First-principles data

When the reaction [C5H7O2]* + Hf(NEtMe)4 → NEtMe* + [C5H7O2]Hf(NEtMe)3* (Hf(NEtMe)4 = tetrakis(ethylmethylamido)hafnium) at a full inhibitor layer of acetylacetone (enol) (bound by Hacac + OH* → C5H7O2* + H2O; 3.3 per nm²), less one molecule per cell, on a-HfO2 (6.7 OH/nm²) (1.19 nm² cell) is calculated with ωB97M-V//r²SCAN+rVV10 (remark: not checked against measurements; one patch of a glass that a learned potential made; other bonds change too), the adsorbed-product state energy with respect to the isolated reactants is -0.10 eV.
When the reaction Ge2H5* → GeH2* + GeH3* (decomposition of an adsorbed fragment; the group's GeH3 moves to a surface Si atom that is bonded to its site, and its Ge atom bonds to a surface Si atom that is bonded to its site) at neighbouring atoms of two dimers in one row (Si-Ge2H5 and Si-H) on otherwise bare Si(001)-(2×1) (2.36 nm² cell) is calculated with HSE06-D3(BJ)//r²SCAN+rVV10 (remark: not checked against measurements; a state with two lone dangling bonds may have a lower, spin-polarized form), the reaction energy, E(products) − E(reactants) is -0.22 eV.
When Al(C2H5)F* → AlF* + C2H5* on Al/Ni-terminated NiAl(110) is calculated with optB88-vdW//rev-vdW-DF2 (remark: this method puts whole depositions too far uphill), the reaction energy for separately adsorbed reactants and products is 0.77 eV.
We ran rev-vdW-DF2 on the bond scission of adsorbed CHOH that gives HCO* and H* on cobalt (0001) (remark: not checked against measurements) and found that its reaction energy for separately adsorbed reactants and products is -0.52 eV.
We ran rev-vdW-DF2//r²SCAN+rVV10 on the reaction Mg(C5H5)2(g) + H* → MgC5H5* + C5H6(g) (exchange with a surface group; the molecule's C atom bonds to the surface group's H atom, and the rest of the molecule stays on the surface) at a surface N adatom on Al0.25Ga0.75N (0001) growth surface, 2×2, with N adatoms and H surface coverage (1.04 nm² cell) (remark: not checked against measurements; one random arrangement of the alloy) and found that its net reaction energy including product desorption, from separated reactants to separated products is 0.55 eV, its E_rxn with the gaseous product still adsorbed, relative to the separated reactants is 0.01 eV and its desorption energy of the volatile product is 0.54 eV.
When the etch step *Zn + *OH + HF(g) → *Zn-F + H2O(g) (HF turning OH into H2O, with its F going to Zn; once the site has reacted with 1 HF) on uncovered amorphous InGaZnO4 surface (1.16 nm² cell) is calculated with r²SCAN+rVV10 (remark: not checked against measurements; one patch of a glass that a learned potential made; other bonds change too), the reaction energy ΔE = E(separated products) − E(separated reactants) is 0.41 eV, the energy change from the separated reactants to the products as adsorbed, desorption not included is -1.40 eV and the energy to desorb the gaseous product is 1.81 eV.
When the conversion of adsorbed CHCHCHC and adsorbed oxygen into adsorbed CCHCHC and adsorbed OH on Ru(0001) is calculated with r²SCAN+rVV10//rev-vdW-DF2 (remark: not checked against measurements), the reaction energy for separately adsorbed reactants and products is 0.53 eV.
When CH3CH2CH2CH2* → CH3CH2CH2CH* + H* on the Si-terminated C54-TiSi2(111) surface is calculated with rev-vdW-DF2 (remark: not checked against measurements), the reaction energy for separately adsorbed reactants and products is 0.34 eV.
When the fragmentation of adsorbed CHCHC into CHC and CH adspecies on Si-terminated NiSi2(111) is calculated with r²SCAN+rVV10//rev-vdW-DF2 (remark: not checked against measurements), the reaction energy for separately adsorbed reactants and products is 1.66 eV.
When CH3CHCH2* → CH3CHCH* + H* on the N-terminated ε-TaN(10-11) surface is calculated with r²SCAN+rVV10//rev-vdW-DF2 (remark: not checked against measurements), the reaction energy for separately adsorbed reactants and products is -0.62 eV.
We ran rev-vdW-DF2 on the conversion of adsorbed CH3C and adsorbed oxygen into adsorbed CH2C and adsorbed OH on Cu(111) (remark: not checked against measurements) and found that its reaction energy for separately adsorbed reactants and products is -0.28 eV.
We ran ωB97M-V//r²SCAN+rVV10 on the reaction O-SiMe2(NMe2)* + O → O-SiMe(NMe2)(CH2)* + OH (hydrogen abstraction by a radical; following O-H* + SiMe2(NMe2)2 → O-SiMe2(NMe2)* + HNMe2; the grafted Si is bonded to one O of the surface) on α-cristobalite SiO2(101) with single silanols (one OH per surface Si) at 4.9 per nm² (1.63 nm² cell) (remark: not checked against measurements) and found that its net reaction energy including product desorption, from separated reactants to separated products is 0.35 eV and its E_rxn at the most stable site found (separated products vs. separated reactants) is 0.06 eV.
When H loss from cyclo[CCHCHCH(O)CHCH]* to the surface, giving cyclo[CCCHCH(O)CHCH]* + H*, on Mo(110) is calculated with rev-vdW-DF2 (remark: not checked against measurements), the reaction energy for separately adsorbed reactants and products is -0.58 eV.
We ran r²SCAN+rVV10 on the reaction Zr-O + H2O → Zr-OH + H-O of one molecule with one Zr-O bond in ZrO2 in non-crystalline form (at one 2.05 Å bond picked as typical, with the attacked Zr bonded to 6 O, and the leaving O to 3 Zr at angles of 99° and 125° to the bond) (remark: this method missed its lab check on reaction energies; a learned potential made the glass; other bonds change too; the search is unsure in glasses with a metal; the attacked bond doesn't fully break) and found that its ΔE_rxn (vs. free molecule + empty glass, negative = favourable) is -0.08 eV.
We ran RPBE//r²SCAN+rVV10 on the ligand transfer O* + NbF5 → O-NbF4* + F*, which hands F to a top Al atom (originally bonded to 3 O) on bare amorphous Al2O3 (1.11 nm² cell) (remark: not checked against measurements; one patch of a glass that a learned potential made) and found that its product energy with respect to the separated reactants is -1.32 eV and its reaction energy from the separated reactants to the product, at the best site found is -1.95 eV.
We ran optB88-vdW//rev-vdW-DF2 on the reaction tmm* → CH2C(CH)CH2* + H* on Si-terminated tetragonal MoSi2(112) (tmm: trimethylenemethane) (remark: not checked against measurements) and found that its reaction energy for separately adsorbed reactants and products is 0.15 eV.